Calculations on La2YbNiPt2Pb3 in Amm2 with r²SCAN yield a states at the Fermi level per eV per atom of its element (Pb 6s) of 0.030 and a states at the Fermi level per eV per atom of its element (Pb 6p) of 0.41. Calculations on CaMg6Al in Amm2 with r²SCAN yield a states at the Fermi level per eV per atom of its element (Ca 3d) of 0.68 and a states at the Fermi level per eV per atom of its element (Al 3p) of 0.57. With r²SCAN, we obtain for Th2Co7 in R-3m a states at the Fermi level per eV per atom of its element (Th 6d) of 0.46, a states at the Fermi level per eV per atom of its element (Th 5f) of 0.25 and a states at the Fermi level per eV per atom of its element (Co 3d) of 0.99. Calculations on Ni4CBi2 in I4/mmm with r²SCAN yield a states at the Fermi level per eV per atom of its element (Ni 3d) of 0.46, a states at the Fermi level per eV per atom of its element (C 2p) of 0.30, a states at the Fermi level per eV per atom of its element (Bi 6s) of 0.059 and a states at the Fermi level per eV per atom of its element (Bi 6p) of 0.34. Calculations on Sc8PSe3S3 in R-3m with r²SCAN yield a states at the Fermi level per eV per atom of its element (Sc 3d) of 0.75, a states at the Fermi level per eV per atom of its element (P 3p) of 0.024, a states at the Fermi level per eV per atom of its element (Se 4p) of 0.071 and a states at the Fermi level per eV per atom of its element (S 3p) of 0.041. Calculations on Mg2Rh2Ge in P4/mbm with r²SCAN yield a states at the Fermi level per eV per atom of its element (Rh 4d) of 0.59, a states at the Fermi level per eV per atom of its element (Ge 4s) of 0.071 and a states at the Fermi level per eV per atom of its element (Ge 4p) of 0.48. With r²SCAN, we obtain for HfTiNb in C2/m a states at the Fermi level per eV per atom of its element (Hf 5d) of 0.78, a states at the Fermi level per eV per atom of its element (Ti 3d) of 1.15 and a states at the Fermi level per eV per atom of its element (Nb 4d) of 0.84. With r²SCAN, we obtain for Y7Ru2Bi2 in Imm2 a states at the Fermi level per eV per atom of its element (Y 4d) of 0.59, a states at the Fermi level per eV per atom of its element (Ru 4d) of 0.36, a states at the Fermi level per eV per atom of its element (Bi 6s) of 0.014 and a states at the Fermi level per eV per atom of its element (Bi 6p) of 0.30. With r²SCAN+rVV10, we obtain for Y3ScC2 in C2/m a states at the Fermi level per eV per atom of its element (Y 4d) of 0.55, a states at the Fermi level per eV per atom of its element (Sc 3d) of 0.42 and a states at the Fermi level per eV per atom of its element (C 2p) of 0.055. With r²SCAN, we obtain for LaPt2SbAs in P4/nmm a states at the Fermi level per eV per atom of its element (As 4p) of 0.19. With r²SCAN, we obtain for L12 CoPt3 a states at the Fermi level per eV per atom of its element (Co 3d) of 0.48 and a states at the Fermi level per eV per atom of its element (Pt 5d) of 0.80. With r²SCAN, we obtain for V32N3 in P2/m a states at the Fermi level per eV per atom of its element (V 3d) of 1.06 and a states at the Fermi level per eV per atom of its element (N 2p) of 0.063. Calculations on Y2PtGe2 in C2/m with r²SCAN yield a states at the Fermi level per eV per atom of its element (Y 4d) of 0.85, a states at the Fermi level per eV per atom of its element (Pt 5d) of 0.25, a states at the Fermi level per eV per atom of its element (Ge 4s) of 0.024 and a states at the Fermi level per eV per atom of its element (Ge 4p) of 0.24. Calculations on Ba3Pb2PaO9 in P-3m1 with r²SCAN yield a states at the Fermi level per eV per atom of its element (Ba 5d) of 0.002, a states at the Fermi level per eV per atom of its element (Pb 6s) of 0.32, a states at the Fermi level per eV per atom of its element (Pb 6p) of 0.036, a states at the Fermi level per eV per atom of its element (Pa 6d) of 0.056, a states at the Fermi level per eV per atom of its element (Pa 5f) of 0.17 and a states at the Fermi level per eV per atom of its element (O 2p) of 0.087. With r²SCAN, we obtain for Zr8S3 in C2/m a states at the Fermi level per eV per atom of its element (Zr 4d) of 0.95 and a states at the Fermi level per eV per atom of its element (S 3p) of 0.062. Calculations on YZrGa4 in I-4m2 with r²SCAN yield a states at the Fermi level per eV per atom of its element (Y 4d) of 0.44, a states at the Fermi level per eV per atom of its element (Zr 4d) of 0.58, a states at the Fermi level per eV per atom of its element (Ga 4s) of 0.004 and a states at the Fermi level per eV per atom of its element (Ga 4p) of 0.095.